crystal, system, theory, oxygen-17 hyperfine interaction tensor eigenvalue closest to zero [MHz], ¹⁷O HFC principal value A_ii (second largest in magnitude) [MHz], largest-magnitude principal value of the ¹⁷O hyperfine tensor [MHz], core contribution to the ¹⁷O Fermi contact term [MHz]
rock-salt MgO, "Ti at the Mg position (TiMg), charge 0, spin 1, about C2h symmetry, nucleus: O with 5 Mg at 2.07 to 2.12 Å and 1 Ti at 2.14 Å, 2.14 Å from the atom with the most spin, mean of 4 alike", HSE06, -2.51, 2.75, 3.25, 0.64
rutile TiO2, "Os at the Ti position (OsTi), charge 0, spin 1, about D2h symmetry, nucleus: O with 3 Ti at 1.90 to 1.99 Å, 5.39 Å from the atom with the most spin, mean of 4 alike", HSE06, -0.04, -0.13, -0.79, 0.18